{"compound": "cleavage of the Si–O bond by H₃PO₄ in water for the Si(OH)₂F-OSi(OH)₃ cluster model of SiO₂", "system": "1 further explicit water, etchant at 1 mol/L, associative path", "method": "ωB97M-V/SMD//B3LYP-D4", "remark": "this method missed its lab check", "product complex (PC) electronic energy relative to infinitely separated reactants [kJ mol⁻¹]": -50.9}
{"compound": "amorphous InGaZnO4 of low density (5.53 g/cm³)", "system": "Zn atom (bonded to 5 O; 3.67 Å from the defect) at interstitial H (charge +1; as a hydroxyl; nearest metals Ga at 2.3 Å, Zn at 2.4 Å, Zn at 2.5 Å, Zn at 2.5 Å and Ga at 2.9 Å)", "method": "r²SCAN", "remark": "such values missed their lab check; a learned potential made the glass", "⁶⁷Zn quadrupolar coupling constant C_Q [MHz]": -26.9, "EFG tensor asymmetry": 0.39}
{"compound": "(100) surface of Si₀.₅Ge₀.₅ with each dimer capped by OH at silicon and H at germanium, the groups alternating sides along the row", "system": "Xe atom (no bond to the surface) of reacted XeF2 (split into Xe (with no bond to the surface), F (on Ge) and F (on Si)), at a coverage of 0.82/nm²", "method": "r²SCAN ΔSCF on r²SCAN+rVV10 geometries", "remark": "not checked against measurements; one random arrangement of the alloy; other products may be lower", "Xe 3d5/2 binding energy shift relative to Xe bonded to 2 F in gas-phase XeF₂ [eV]": -4.27, "initial-state contribution to the Xe 3d5/2 core-level shift relative to Xe bonded to 2 F in gas-phase XeF₂ [eV]": -3.19, "final-state effect on the Xe 3d5/2 core-electron binding energy shift from Xe bonded to 2 F in gaseous XeF₂ [eV]": -1.08}
{"compound": "In-Ga-O in the amorphous phase (In:Ga at. ratio 1:5)", "system": "O atom (bonded to 1 In and 2 Ga; to 2 In and 2 Ga without the defect; 3.75 Å from the defect) at an O vacancy holding one H (charge +1; as H on metal; the missing O was bonded to 1 In and 2 Ga; nearest metals Ga at 1.8 Å, In at 2.3 Å, Ga at 3.0 Å, Ga at 3.6 Å and Ga at 3.7 Å)", "method": "LAK on r²SCAN geometries", "remark": "such values missed their lab check; a learned potential made the glass; includes a lasting rearrangement of the glass", "oxygen-17 quadrupolar coupling C_Q [MHz]": 4.53}